| Formula | Space group | Case | Functional | Remark | Result |
|---|---|---|---|---|---|
| ordered Ge₀.₈Si₀.₂ | I4₁/amd | neutral vacancy on the Si sublattice, 50-atom supercell, Si-rich conditions | r2SCAN+rVV10 | doubtful | formation energy E_f 3.05 eV |
| Co₃SnTa₂ | P6₃/mmc | - | vdW-DF3-opt2 | - | average DOS within approximately ±0.4 eV of the Fermi level 1.221 states/eV per atom |